First-principles data

Calculations on F12 Hf1 Mn2 [R3̄, #148] with r2SCAN+U (remark: the magnetic order is undecided) yield a magnetic moment per atom of 0.40 μ_B/atom.